Simulation summary

r2SCAN+rVV10 predicts that a neutral La-on-In antisite defect in tetragonal lanthanum yttrium indium oxide (LaY2InO) in No. 123 (30-atom cell) has an average DOS within approximately ±0.4 eV of the Fermi level of 0.675 states/eV per atom.

r2SCAN predicts that orthorhombic nickel silicide (NiSi) in No. 59 has an average DOS within approximately ±0.4 eV of the Fermi level of 0.263 states/eV per atom.

r2SCAN predicts that a substitutional Cu impurity at the Fe site in hexagonal iron aluminum germanide (Fe3Al2Ge) in No. 194 (1 in 18) has an average DOS within approximately ±0.4 eV of the Fermi level of 0.475 states/eV per atom, a degree of spin polarisation around E_F of -16.86 %, a net spin magnetic moment per cell of 32.02 μ_B and a largest on-site spin moment of 2.186 μ_B.

PBEsol predicts that a substitutional Sb impurity at the Ge site (8-fold site) in monoclinic hafnium germanide (HfGe2) in No. 15 (1 in 20) has an average DOS within approximately ±0.4 eV of the Fermi level of 0.320 states/eV per atom.